With GGA-PBEsol, we obtain for LaTi2FeN in P4/mmm (at 3 GPa) a total magnetic moment per atom of 0.30 μB per atom.